DFT results

Formula & Symmetry & Case & Theory & Remark & Result \\
\hline
PtIn2 & Fm-3m & - & optB88-vdW & - & density of states within about 0.4 eV of the Fermi level 0.426 states/eV per atom \\
Al$_3$Ir & #194 & Cd-on-Ir substitution, dopant: Cd, 12.5% & PBEsol & - & density of states within about 0.4 eV of the Fermi level 0.304 states/eV per atom \\
RuRhPt6 & P4/mmm & - & HSE06 & - & density of states within about 0.4 eV of the Fermi level 1.052 states/eV per atom \\
In$_3$Te$_4$ & #166 & Sn-on-In substitution (site 1 of 2), sublattice concentration 1/12 & HSE12 & doubtful & density of states within about 0.4 eV of the Fermi level 0.170 states/eV per atom \\
Au3In4Sn2 & P-3m1 & neutral Sn interstitial, 36-atom cell & HSE06 & - & density of states within about 0.4 eV of the Fermi level 0.306 states/eV per atom \\
D022 Al$_3$Ta & #139 & Pt-on-Al substitution (site 2 of 2), sublattice concentration 1/27 & r2SCAN+D3(BJ) & - & density of states within about 0.4 eV of the Fermi level 0.258 states/eV per atom \\
FeTa$_3$ & #223 & neutral Ta-on-Fe antisite, 32-atom supercell & r2SCAN & - & density of states within about 0.4 eV of the Fermi level 0.734 states/eV per atom \\
ThRh4B4 & P42/nmc & - & HSEsol & - & density of states within about 0.4 eV of the Fermi level 0.291 states/eV per atom \\
ordered In$_{1.5}$Al$_{0.5}$NAs & #8 & Ge-on-In substitution (next to 1 N), sublattice concentration 1/12 & PBEsol & - & density of states within about 0.4 eV of the Fermi level 0.162 states/eV per atom \\
PtRhMg$_6$ & #12 & neutral Mg-on-Rh antisite, 32-atom supercell & MS0 & - & density of states within about 0.4 eV of the Fermi level 0.338 states/eV per atom \\
CrTiC$_2$ & #194 & - & LDA & - & density of states within about 0.4 eV of the Fermi level 0.247 states/eV per atom \\
Ga$_4$Pd$_3$Pt & #146 & Au-on-Pd substitution, sublattice concentration 1/12 & r2SCAN & - & density of states within about 0.4 eV of the Fermi level 0.188 states/eV per atom \\
Ga$_4$Au$_3$IrLa$_2$ & #115 & neutral Au-on-Ga antisite (site 2 of 3), 30-atom supercell & r2SCAN & - & density of states within about 0.4 eV of the Fermi level 0.530 states/eV per atom \\
Au$_5$SiSb & #123 & - & HSE06 & doubtful & density of states within about 0.4 eV of the Fermi level 0.233 states/eV per atom \\
MoP & #156 & F-on-P substitution, sublattice concentration 1/18 & PBEsol & - & density of states within about 0.4 eV of the Fermi level 0.476 states/eV per atom \\
Sc3FeGa3Sn2 & P-62m & neutral Ga-on-Sc antisite, 27-atom cell & r2SCAN+rVV10 & - & density of states within about 0.4 eV of the Fermi level 0.327 states/eV per atom \\
Zn$_4$Y$_3$Mg & #166 & neutral Zn vacancy (8-fold site), 32-atom supercell & HSE06 & - & density of states within about 0.4 eV of the Fermi level 0.534 states/eV per atom \\
AlZnPdRh & #99 & - & HSEsol & - & density of states within about 0.4 eV of the Fermi level 0.218 states/eV per atom \\
GaZn$_3$La$_2$Ge$_4$ & #115 & neutral La vacancy, 30-atom supercell & HSE06 & - & density of states within about 0.4 eV of the Fermi level 0.230 states/eV per atom \\
IrTiSi & #157 & - & rev-vdW-DF2 & - & density of states within about 0.4 eV of the Fermi level 0.667 states/eV per atom \\
Cu$_3$Zr & #12 & neutral Cu vacancy (site 2 of 3), 36-atom supercell & HSE06 & - & density of states within about 0.4 eV of the Fermi level 0.657 states/eV per atom \\
Pd$_3$BaGe & #74 & - & HSE06 & - & density of states within about 0.4 eV of the Fermi level 0.352 states/eV per atom \\
Mn$_2$BaPAs & #107 & Al-on-Mn substitution, sublattice concentration 1/10 & r2SCAN+rVV10 & doubtful: the cells may be in different spin or electronic states, so their differences needn't come from the stated change & density of states within about 0.4 eV of the Fermi level 0.510 states/eV per atom \\
Ir$_3$Fe & #221 & Cu-on-Fe substitution, sublattice concentration 1/8 & PBEsol & doubtful & density of states within about 0.4 eV of the Fermi level 1.148 states/eV per atom; spin polarisation near the Fermi level 9.94 %; net spin moment of the cell 6.119 μB; largest spin moment on one atom 2.428 μB \\
Ta$_2$ZrN$_4$ & #63 & As-on-N substitution (next to 4 Ta), dopant: As, 4.17% & HSE06 & doubtful: the cells may differ in a second way, such as a distortion that only some of them made, so their differences needn't come from the stated change & density of states within about 0.4 eV of the Fermi level 0.110 states/eV per atom \\
Pt3Au & Pmmm & neutral Au-on-Pt antisite (next to 2 Au and 10 Pt), 32-atom cell & r2SCAN+SOC & - & density of states within about 0.4 eV of the Fermi level 1.034 states/eV per atom \\
Ni$_4$Sc$_3$P$_4$ & #12 & - & r2SCAN & - & density of states within about 0.4 eV of the Fermi level 0.351 states/eV per atom \\
Ti$_2$Zr$_4$Ge$_3$ & #38 & - & r2SCAN & - & density of states within about 0.4 eV of the Fermi level 0.667 states/eV per atom; energy of mixing from Zr2Ge and Ti2Ge in the P-62m structure 116.1 meV/atom \\
In$_2$Co$_3$O$_8$ & #12 & neutral interstitial In, 26-atom supercell & HSE06 & doubtful: a label or description may not fit the structure that was computed & density of states within about 0.4 eV of the Fermi level 0.000 states/eV per atom; net spin moment of the cell 3 μB; largest spin moment on one atom 1.774 μB \\
NbSnS2Se2 & C2/m & - & rVV10 & - & density of states within about 0.4 eV of the Fermi level 0.362 states/eV per atom \\
In$_2$Pt$_4$HfSc & #187 & Ti-on-Hf substitution, sublattice concentration 1/4 & r2SCAN+SOC & - & density of states within about 0.4 eV of the Fermi level 0.505 states/eV per atom \\
Sc5Si2Te2 & Cmce & - & r2SCAN & - & density of states within about 0.4 eV of the Fermi level 0.800 states/eV per atom \\